Calculated properties

Crystal, Symmetry, Method, Formation energy [eV atom⁻¹]
Ni2MnS3, "P63/mmc, hexagonal", DFT (r2SCAN), -0.69
orthorhombic lithium superoxide, -, DFT (r2SCAN), -0.99